Calculated properties

r2SCAN run on GaAlSe3 (No. 9), on the lattice of GaAlS3 finished: ⟨d_NN⟩ = 2.326 Å, average first-shell bond length around the Se site = 2.366 Å
r2SCAN run on FeCo4 (R-3m), on the lattice of IrCo4 finished: ⟨d_NN⟩ = 2.520 Å, mean distance d_avg of the 12 nearest atoms from the Fe site = 2.577 Å